First-principles data

A surface Mg atom (bonded to 5 O; level with the surface's top heavy atom; one of 16 alike) of clean MgO(100) was studied in r²SCAN ΔSCF on r²SCAN+rVV10 geometries (remark: its calibration, in a metal, may not carry over), where its core-level Mg 2p3/2 binding energy (from the vacuum level, calibrated to one measured line) equals 53.87 eV.

The reaction OH* + Hhfac → hfac* + H2O (Hhfac = hexafluoroacetylacetone (enol)) on amorphous SiO2 film surface with an areal OH density of 4.1/nm² (1.45 nm² of surface per supercell) was studied in optB88-vdW//r²SCAN+rVV10 (remark: not checked against measurements; one patch of a glass that a learned potential made; the slab has a lower form), where its reaction energy (from the separated reactants to the adsorbed products) equals -0.56 eV, its reaction energy (from the separated reactants to the separated products) equals -0.19 eV and its desorption energy of the gaseous product equals 0.36 eV.